Within HSE06 on r2SCAN geometries, a Zn atom (bonded to 4 O at 1.93 to 2.08 Å) in amorphous In-Zn oxide (In:Zn = 1:1) (defect-free, quenched sample 7) (remark: such values missed their lab check; a learned potential made the glass) is found to have a ⁶⁷Zn quadrupole coupling constant (C_Q) of 22.0 MHz. An ordered monolayer of the thiol C7H8S (R-SH → RS* + ½ H2, R = benzyl) on unfunctionalized NiAl(110) (4.33 molecules per nm², 2 per cell) was studied in optB88-vdW on rev-vdW-DF2 geometries (remark: this kind of calculation missed its lab check; such changes were mostly too negative; noisy by about 0.05 eV), where its work-function modification Δϕ due to the coating equals -1.33 eV. Within r2SCAN on r2SCAN+rVV10 geometries, a surface Hf atom (bonded to 6 O; 1.7 Å below the adsorbate-free surface's top heavy atom; one of 3 alike) beside reacted SiH2 (turned into H3OSi (with OH from the slab, on O)) on amorphous HfO2 surface with OH at an areal density of 6.7 nm⁻² (coverage 0.84 per nm²) (remark: one small patch, and a learned potential made the glass; other products may be lower) is found to have a ground-state q_Bader(Hf) of 2.09 e and a peak-to-peak variation of the initial-state hafnium 4f7/2 shift among like atoms of 0.07 eV. An N atom (bonded to 2 C and Hf; one of 2 alike) of intact adsorbed HfCp(NMe2)3 on bare Mo(110) (coverage 0.89 per nm²) was studied in PBEsol ΔSCF on r2SCAN+rVV10 geometries (remark: not checked against measurements; partly dissociated, with a bond stretched by over 18%), where its core-level N 1s binding-energy shift (relative to N bonded to 2 C and Hf in gaseous HfCp(NMe2)3, a mean over 3 such atoms, after adding the adsorbate-free surface's work function) equals -0.28 eV. Cu diffusion along the Σ7 (21-30)[0001] symmetric tilt grain boundary in hcp Ru was studied in DFT-PBEsol (remark: the same calculation in r2SCAN missed its lab check), where its ΔE_sub of Cu relative to the most stable Cu state there equals 0.00 eV, its energy of substitutional Cu paired with an Ru-site vacancy, relative to the lowest-energy Cu state there equals 0.85 eV and its interstitial or interstitialcy Cu defect energy, with the most stable Cu state there as zero equals 0.95 eV. Within transition-state theory on rev-vdW-DF2//r2SCAN+rVV10, the ligand transfer F* + SiHCl(CH3)2 → Cl* + SiHF(CH3)2, which hands Cl to a top Ca atom (originally bonded to 7 F) on CaF2(111) surface (1.52 nm² cell) (remark: r2SCAN+rVV10 missed its lab check on barriers; a barrierless path may exist; a lower path may exist) is found to have a log10 r (r in s⁻¹ per free site) from the gas phase at 1 Torr, 150 °C of -4.3, a log10 r (r in s⁻¹ per free site) from the gas phase at 1 Torr, 250 °C of -3.4, a log10 r (r in s⁻¹ per free site) from the gas phase at 1 Torr, 350 °C of -2.8, a log10(k/s⁻¹) from the adsorbed state at 150 °C of 3.9, a log10(k/s⁻¹) from the adsorbed state at 250 °C of 5.3 and a log10(k/s⁻¹) from the adsorbed state at 350 °C of 6.3. the oxidative addition of SiH2Cl2 at the Rh centre of Rh(Me-amd)(CO)2 in the gas phase to yield Rh(Me-amd)(SiH2Cl)Cl(CO)2 (Me-amd: N,N'-dimethylacetamidinate) was studied in transition-state theory with Eckart tunneling on ωB97M-V//ωB97X-D3(BJ) (remark: this method missed its lab check on rates; a lower saddle may exist; may be far slower at low pressure), where its common logarithm of the high-pressure limiting rate coefficient in cm³ molecule⁻¹ s⁻¹ at 100 °C equals -27.0, its common logarithm of the high-pressure limiting rate coefficient in cm³ molecule⁻¹ s⁻¹ at 200 °C equals -24.6, its common logarithm of the high-pressure limiting rate coefficient in cm³ molecule⁻¹ s⁻¹ at 300 °C equals -23.0 and its common logarithm of the high-pressure limiting rate coefficient in cm³ molecule⁻¹ s⁻¹ at 400 °C equals -21.9. Within HSE06 on r2SCAN geometries, Si (Fd-3m) substitutionally doped with 1.5×10²¹ cm⁻³ Be (3.12 at.%) (periodic array of neutral dopants, at the undoped r2SCAN lattice, no spin-orbit coupling) (remark: this method missed its lab check) is found to have a theoretical change in Eg on adding as many holes to the undoped host in jellium of 0.006 eV, an optical effective mass m*_opt of the dopant-free host with as many holes and a uniform neutralizing background of 0.429 m_e and an unscreened intraband plasma energy ħω_p of the undoped host cell charged with an equal number of holes in jellium of 3.16 eV. Within DFT-r2SCAN, an O atom (neighbours Zn at 1.96 Å (which has 4 O), In at 2.28 Å (5 O), In at 2.30 Å (6 O), In at 2.31 Å (3 O); 3.04 Å from the defect) at an O vacancy with one H 3.0 Å away (charge -1; as H on metal; the missing O was bonded to 2 In and 1 Zn; the metals nearest to the vacant site are In at 1.4 Å, In at 2.4 Å, Zn at 2.6 Å, Ga at 3.1 Å and In at 3.7 Å) in reduced-density amorphous InGaZnO4 (ρ = 4.75 g cm⁻³) (remark: such values missed their lab check; a learned potential made the glass; metals trap two of the electrons, and in HSE06 such forms are almost never as stable as charge +1; the sign means little, as η is near 1) is found to have an oxygen-17 quadrupolar coupling C_Q of -2.09 MHz and a quadrupolar asymmetry of 0.84. Within B3LYP-D4/C-PCM, the third stable intermediate on the aqueous HF2⁻ pathway for Si-Ge bond breaking in SiH2(GeH3)-GeH3 as a cluster model of SiGe (6 further explicit waters, etchant at 1 mol/L, associative path; at this point: with the bond broken and a new group on the center) is found to have a Si–Ge distance to the leaving group of 6.711 Å. gaseous NbCl4(NEtMe) (name: tetrachloro(ethylmethylamido)niobium) was studied in binary-encounter-Bethe (BEB) theory on G0W0 levels//ωB97X-D3(BJ) (remark: not checked against measurements), where its rate coefficient for ionization by electron impact (Maxwell–Boltzmann distribution, k_BT_e = 2 eV) equals 6.3e-16 m³/s, its rate coefficient for ionization by electron impact (Maxwell–Boltzmann distribution, k_BT_e = 3 eV) equals 5.7e-15 m³/s, its rate coefficient for ionization by electron impact (Maxwell–Boltzmann distribution, k_BT_e = 5 eV) equals 4e-14 m³/s and its rate coefficient for ionization by electron impact (Maxwell–Boltzmann distribution, k_BT_e = 10 eV) equals 2.1e-13 m³/s. The reaction H2O(g) → O(surface) + H2(g) on Au(111) + 4.6 O/nm² (adsorbed on the bare surface) (0.87 nm² cell) was studied in RPBE//r2SCAN+rVV10 (remark: r2SCAN+rVV10 missed its lab check; a rebuilt layer, which a real surface needn't reach), where its cumulative average reaction energy up to this coverage, starting from zero equals 2.73 eV. A recoiling Se atom in WSe2 (2H polytype, bonded to 3 W, 150-atom cell at 0 K, at r2SCAN+rVV10's lattice, kicked along [0.8 -1 0.2 -0.14], 60° from pointing at a bonded neighbour, on a line that passes 1.5 Å from the Se atom 3.0 Å ahead) was studied in r2SCAN molecular dynamics, where its maximum displacement of the primary knock-on atom after a recoil of 6.91 eV equals 1.49 Å, its maximum displacement of the primary knock-on atom after a recoil of 9.95 eV equals 2.89 Å, its maximum displacement of the primary knock-on atom after a recoil of 11.9 eV equals 3.29 Å, its maximum displacement of the primary knock-on atom after a recoil of 14.3 eV equals 3.68 Å and its maximum displacement of the primary knock-on atom after a recoil of 17.2 eV equals 5.92 Å. cation-anion co-doped m-Hf0.5Zr0.5O2 (P21/c), Sc on 6.25% of cation sites, Cl on 3.12% of anion sites (stress-free, one quasi-random Hf15Zr15Sc2O62Cl2 cell) was studied in HSE06 on r2SCAN+rVV10 geometries (remark: not checked against measurements), where its E − E_Pca2_1 equals -65.5 meV per formula unit. Tc on Mg's site in MgO (space group Fm-3m) (charge +1, spin 1, about D4h symmetry, nucleus: Tc with 6 O at 2.05 to 2.12 Å, part of the defect and with the most spin) was studied in r2SCAN on HSE06 geometries, where its net spin within the atom's Voronoi cell equals 1.605 electrons. An Ag substitutional on Al (Ag_Al) in wurtzite AlN (space group P6_3mc, #186) (charge +1, 3 unpaired electrons, no free-carrier scattering, 1e20 defects/cm³, 300 K, relaxation-time approximation) was studied in r2SCAN + T-matrix and Boltzmann transport (remark: this method missed its lab check on dopants that give free carriers; the defect's scattering is probably a little low; leaves out scattering by the defect's spin or reorientation), where its phonon frequency at 50% cumulative lattice thermal conductivity equals 5.8 THz and its phonon mean free path Λ corresponding to a normalized cumulative thermal conductivity of 50% equals 66 nm. Within DFT-r2SCAN, an O atom (bonded to 2 Ga and 1 Zn; 2.68 Å from the defect) at an O vacancy (charge 0; the missing O was bonded to 1 In and 2 Ga; nearest metals Ga at 1.6 Å, Ga at 1.6 Å, In at 2.9 Å, Ga at 3.1 Å and Zn at 3.1 Å) in amorphous In-Ga-Zn oxide (In:Ga:Zn = 1:2:1) (remark: such values missed their lab check; a learned potential made the glass) is found to have an oxygen-17 quadrupolar coupling C_Q of 3.76 MHz and a quadrupolar asymmetry of 0.36. A C atom (in C6H18N3Si; bonded to 3 H and N; 3.9 Å above the adsorbate-free surface's top heavy atom) of reacted SiH(NMe2)3 (split into C6H18N3Si (on Ta) and H (on Ta)) on bare Ta(110) surface (coverage 0.81 per nm²) was studied in RPBE ΔSCF on r2SCAN+rVV10 geometries (remark: not checked against measurements; other products may be lower), where its chemical shift ΔEb of the C 1s core level, vacuum-referenced by adding the adsorbate-free surface's work function, relative to C bound to 3 H and N in an isolated HSi(NMe2)3 molecule equals -0.70 eV. a-InGaZnO (In:Ga:Zn = 1:1:2) with one O atom replaced by Cl (mean over sites, Fermi level at the conduction band minimum, against ½Cl2 and ½O2) was studied in DFT-r2SCAN (remark: a learned potential made the glass; not checked against measurements), where its defect formation energy E^f[X^q] for q = +1 equals 1.11 eV. Within r2SCAN molecular dynamics, one impact of a neutral 25 eV Cl atom on Si(100)-(2×1):Br with one Br per dimer Si atom (incident along the normal, on a line that passes 0.93 Å from Br 2.1 Å above the top and 0.70 Å from Si at the top, slab at 0 K, depths below the host's highest atom, negative above it) (remark: one trajectory, not a mean) is found to have a distance between the projectile and the closest atom at time 30.4 fs of 1.79 Å, a distance between the projectile and the closest atom at time 37.9 fs of 2.54 Å, a distance between the projectile and the closest atom at time 76.6 fs of 2.03 Å, a distance between the projectile and the closest atom at time 209.7 fs of 2.73 Å, a distance between the projectile and the closest atom at time 321 fs of 2.17 Å and a distance between the projectile and the closest atom at time 429 fs of 1.96 Å. Within rev-vdW-DF2, the reaction AlH(CH3)2Cl* → AlH(CH3)Cl* + CH3* on Al/Cu-terminated η2-CuAl(001) (axes b < c < a) is found to have a stretched Al-C bond length in the TS geometry (bond breaking) of 2.61 Å, a ν_imag of the transition state (magnitude, slab frozen) of 101 1/cm, a net Bader charge on the adsorbate in the activated complex of -1.17 e and a ZPVE correction to the forward barrier height of 0.00 eV. Within transition-state theory on r2SCAN+rVV10, the reaction Nb-O + CH3OH → Nb-OCH3 + H-O of one molecule with one Nb-O bond in a-Nb2O5 (at one 1.8 Å bond picked for a low product, with the attacked Nb bonded to 5 O, and the leaving O to 2 Nb at an angle of 142° to the bond) (remark: not checked against measurements; a learned potential made the glass; other bonds change too; the search is unsure in glasses with a metal; the attacked bond doesn't fully break; no tunnelling or back reaction) is found to have a lg k at 400 °C (rate constant k in s⁻¹, reactant molecule already beside the bond) of 7.0, a base-10 logarithm of the per-bond reaction rate in s⁻¹ under equilibrium with the gas phase (p = 1 bar, T = 400 °C) of 0.6, a lg k at 900 °C (rate constant k in s⁻¹, reactant molecule already beside the bond) of 9.7 and a base-10 logarithm of the per-bond reaction rate in s⁻¹ under equilibrium with the gas phase (p = 1 bar, T = 900 °C) of 1.9. InAlP2 (P-4m2) with a substitutional Mg concentration of 3.4×10²⁰/cm³ (3.12% of In lattice sites) (ordered alloy, periodic array of neutral dopants, at the undoped r2SCAN lattice, no spin-orbit coupling) was studied in TASK on r2SCAN geometries (remark: the same calculation in HSE06 missed its lab check), where its m_opt,c of the pristine host under rigid-band hole doping to the same carrier concentration equals 0.680 m_e and its hole optical effective mass perpendicular to c from the rigid bands of the pristine host at equal carrier density equals 0.540 m_e. the reactant complex of the gas-phase protolysis MoO2Br2 + CH3C(O)OH → MoO2(CH3C(O)O)Br + HBr (singlet) was studied in ωB97X-D3(BJ), where its entropy difference ΔS vs. free reactants (298 K, 1 bar) equals -158.0 J/(mol K) and its net Hirshfeld charge on the first reactant moiety equals -0.13 e. Within LAK on r2SCAN geometries, an H that isn't a hydroxyl's at an O vacancy holding one H (charge 0; with one electron trapped on metals) in amorphous mixed oxide of indium, gallium and zinc in the atomic proportions 2:1:1 (remark: not checked against measurements; a learned potential made the glass; such forms are almost never the stable ones; some sites may ionize in a larger cell; some sites ionize in HSE06; some sites have a separate and much higher structure than the next lower charge's) is found to have a ¹H isotropic hyperfine coupling a_iso averaged over 12 sites of 83 MHz, a minimum isotropic ¹H HFCC across 12 sites of 5.0 MHz, a highest ¹H isotropic hyperfine coupling A_iso among 12 sites of 220 MHz and a ¹H isotropic hyperfine coupling (A_iso) scatter (1σ, N = 12 sites) of 74 MHz. Within rev-vdW-DF2 on r2SCAN+rVV10 geometries, the reaction Si-Si + HCl → Si-Cl + H-Si of one molecule with one Si-Si bond in amorphous hydrogenated silicon-rich nitride (SiN:H) with 13 atomic percent hydrogen (simulation cell Si52N56H16) (at one 2.41 Å bond picked as typical, with the attacked Si bonded to 1 H, 2 N and 1 Si, and the leaving Si to 3 N and 1 Si at angles of 107°, 110° and 111° to the bond) (remark: barely checked against measurements; the glass is a bond-switching model; other bonds change too; probably about 0.2 eV too low, to judge by coupled cluster on molecules) is found to have a ΔE‡ (relative to the separated gas molecule and glass) of 2.26 eV and an activation energy relative to the molecule's lowest-energy state next to the bond of 0.68 eV. A Cl atom (bonded to Hf; Cl-Hf 2.40 Å; one of 2 alike) of intact adsorbed HfCl4 on amorphous SiO2 terminated with 2.1 OSiMe3 and 2.1 OH per nm² (coverage 0.69 per nm²) was studied in r2SCAN+rVV10 (remark: one small patch, and a learned potential made the glass; the surface is metastable, as it has a lower form), where its z coordinate relative to the highest non-hydrogen atom of the slab without adsorbate equals -0.3 Å. Within DFT-PBEsol, the band of the up-and-down vibration of H bonded to three Rh (mixed with the in-plane vibration of H bonded to three Rh; one mode per cell) at the reacting site after the step SiH2Cl* → SiH2* + Cl* (earlier: SiH2Cl2 dissociates at its bond to Cl) on pristine Rh(111) (1.0 nm² cell) (remark: not checked against measurements; the product may have lower forms) is found to have an IIR per cell (E ⊥ surface) of 0.0 km/mol. Vacancy-assisted Y migration in cubic HfC (space group Fm-3m, #225) (on Hf's site, paired with a vacancy of Hf) was studied in RPBE on r2SCAN geometries (remark: not checked against measurements; a lower path may be missing; activation energies built on it missed their lab check), where its migration barrier in all three dimensions equals 4.98 eV and its energy of the highest solute–vacancy exchange transition state above the lowest-energy solute–vacancy pair equals 3.55 eV. Within PBE0-D3(BJ)/SMD//B3LYP-D4, the breaking of the Si-N bond by H2PO4⁻(aq) in SiN_x modeled as the cluster Si(NH2)2F-N(SiH3)2 (3 further explicit waters, etchant at 1 mol/L, associative path) (remark: this method missed its lab check; in ωB97M-V/SMD it lies below a neighboring minimum, so is no barrier from that side) is found to have a ΔG(TS4) vs. separated reactants (H transfer, 25 °C) of -27.3 kJ/mol. The P-P pair (P_C–P_Si) in 4H-SiC (4H polytype, charge 0, Cs symmetry, local vibrational mode: the 3rd highest of 3, mostly of atoms other than the defect's P, in a phonon gap) was studied in RPBE at r2SCAN's lattice (remark: its lab check passed, but had no case like this), where its harmonic wavenumber equals 697 1/cm. Within HISS, C at the Ga site near the Si3N4-on-GaN polar-face interfaces (3.7 Å into the GaN from interface 1, the Ga face, (0001), of GaN against Si3N4) (remark: one site in one model; shallow levels aren't counted) is found to have a most stable defect charge state with the Fermi energy at the valence-band maximum of GaN of 2 e and a charge state with the lowest formation energy for EF at the CBM of GaN of 0.00 e.